BaAuZn2Sn (space group I4mm, no. 107) was studied in DFT (r2SCAN), where its states at Fermi level with spin-orbit coupling equals 0.37 per eV per atom.
Within r2SCAN+rVV10, NbV2Te6 (space group C2/m) is found to have a states at Fermi level with spin-orbit coupling of 0.31 per eV per atom.
Within DFT (r2SCAN), Au2PdIn (space group F-43m, no. 216) is found to have a states at Fermi level with spin-orbit coupling of 0.32 per eV per atom.
Within DFT (r2SCAN), Ni3Pt4Al (space group I4/mmm, no. 139) is found to have a states at Fermi level with spin-orbit coupling of 0.85 per eV per atom and a cohesive energy with spin-orbit coupling of 5.13 eV/atom.
SrSc2Pt9 (space group R-3m, no. 166) was studied in DFT (r2SCAN), where its states at Fermi level with spin-orbit coupling equals 0.72 per eV per atom.
BiP2O7 (space group P21/c, no. 14) was studied in DFT (r2SCAN), where its states at Fermi level with spin-orbit coupling equals 0.19 per eV per atom.
ScMgAu2 (space group Fm-3m, no. 225) was studied in DFT (r2SCAN), where its states at Fermi level with spin-orbit coupling equals 0.47 per eV per atom.
Within DFT (r2SCAN), Ca2AuGa3 (space group Cm, no. 8) is found to have a states at Fermi level with spin-orbit coupling of 0.40 per eV per atom.
Within DFT (r2SCAN), Rh6IrCu (space group P4/mmm) is found to have a states at Fermi level with spin-orbit coupling of 1.29 per eV per atom and a cohesive energy with spin-orbit coupling of 5.21 eV/atom.
Y6SnSi2Te3 (space group C2/m, no. 12) was studied in r2SCAN+rVV10, where its states at Fermi level with spin-orbit coupling equals 0.15 per eV per atom.
Ta8Nb3 (space group C2/m, no. 12) was studied in DFT (r2SCAN), where its states at Fermi level with spin-orbit coupling equals 1.27 per eV per atom and its cohesive energy with spin-orbit coupling equals 7.20 eV/atom.
LaRh4Sn (space group F-43m, no. 216) was studied in DFT (r2SCAN), where its states at Fermi level with spin-orbit coupling equals 0.87 per eV per atom.